First-principles data

Formula & Symmetry & Case & Theory & Result \\
\hline
BaLaH3O & P4/nmm, #129 & - & r2SCAN+rVV10 & ΔE_f -1.50 eV per atom \\
Ca2B2S5 & C2/c, #15 & - & DFT-HSE06 & volume 18.9 Å³/atom \\
RbIn4As3S2 & P-4m2, #115 & - & r2SCAN+rVV10 & net spin moment 0.00 μB/atom \\
ThPtSn & F-43m & (100) surface, slab: large & the study of adsorption in HSE06 (starting from r2SCAN's structures) & ΔE_ads(CO) at the HSE06 level -1.12 eV \\
Cs12Ag5BiCuV5Te20Se4 & F222, #22 & - & r2SCAN+rVV10 & compression modulus 16 GPa \\
Rb6K2Na3InAl4F24 & R-3m, #166 & - & DFT-r2SCAN & net spin moment 0.00 μB/atom \\
Ni7CoNSe15 & Cm, #8 & - & DFT-r2SCAN & net spin moment 0.00 μB/atom \\
Ti3SnNb2O13 & P2/m, #10 & - & r2SCAN+U & compression modulus 176 GPa \\